Computed values

crystal	system	theory	remark	result
hydroxylated α-cristobalite SiO2(101) (single silanols, 4.9 OH/nm²)	band of the antisymmetric N-C stretch of CH3 bonded to N (mixed with the rock of CH3 bonded to N; skeletal bend at Si bonded to two C, N and O; one mode per cell) at the reacting site after the step O-H* + SiMe2(NMe2)2 → O-SiMe2(NMe2)* + HNMe2, cell area 1.6 nm²	r2SCAN+rVV10	the product may have lower forms	⟨d⟩ of the stretching bonds 1.469 Å; longitudinal Cartesian force constant between the bonded atoms 18.8 eV/Å²; proportion of the band due to the named motion 41 %
AlN(10-10), with one NH2 on each top Al and one H on each top N	band of the Al-N stretch of NH2 bonded to Al and Hf (one mode per cell) at the reacting site after the step N-H* + HfCl4 → N-HfCl3* + HCl, 0.9 nm² cell	rev-vdW-DF2	the product may have lower forms	⟨d⟩ of the stretching bonds 1.915 Å
fully H-covered Si(111) surface (one terminal H per first-layer Si)	band of the Si-H stretch of SiH bonded to three Si (the higher in wavenumber of 2 such; 2 modes per cell) at the reacting site after the step Si-H* + Hf(NEtMe)4 → Si-Hf(NEtMe)3* + HNEtMe, cell area 1.2 nm²	r2SCAN+rVV10	the product may have lower forms	⟨d⟩ of the stretching bonds 1.491 Å; longitudinal Cartesian force constant between the bonded atoms 16.0 eV/Å²
otherwise H-terminated Ge(110)	band of the Ge-H stretch of GeH bonded to three Ge (one mode per cell) at the reacting site before the step AsH3(g) → AsH2* + H* (at two bonded surface atoms (bare Ge and bare Ge)), cell area 1.4 nm²	r2SCAN+rVV10	-	⟨d⟩ of the stretching bonds 1.550 Å; longitudinal Cartesian force constant between the bonded atoms 14.3 eV/Å²